Calculated properties

r2SCAN meta-GGA run on ScZrFeRh in P4mm finished: interband ε_2 at 0.5 eV = 63, interband ε_2 at 0.75 eV = 47, interband ε_2 at 1 eV = 34, interband ε_2 at 1.25 eV = 29, interband ε_2 at 1.5 eV = 26, interband ε_2 at 2 eV = 21
r2SCAN meta-GGA run on MgIr2Ge in P4/mmm finished: interband ε_2 at 3 eV = 16, interband ε_2 at 5 eV = 7.5
r2SCAN meta-GGA run on Y3PtGa5 in P-62m finished: interband ε_2 at 3 eV = 19, interband ε_2 at 5 eV = 9.1
r2SCAN meta-GGA run on Sr2LaCu9 in R-3m finished: interband ε_2 at 0.5 eV = 97, interband ε_2 at 0.75 eV = 60, interband ε_2 at 1 eV = 39, interband ε_2 at 1.25 eV = 33, interband ε_2 at 1.5 eV = 20, interband ε_2 at 2 eV = 13
r2SCAN meta-GGA run on Mg2InGe in P21/m finished: interband ε_2 at 3 eV = 17, interband ε_2 at 5 eV = 3.8
r2SCAN meta-GGA run on La2Ni3Ga in Fmmm finished: interband ε_2 at 3 eV = 13, interband ε_2 at 5 eV = 4.6
r2SCAN meta-GGA run on Ca4Pt3Ge in Pmm2 finished: interband ε_2 at 3 eV = 9.9, interband ε_2 at 5 eV = 5.7
r2SCAN meta-GGA run on LaTiNbIr2 in I-4m2 finished: interband ε_2 at 3 eV = 13, interband ε_2 at 5 eV = 14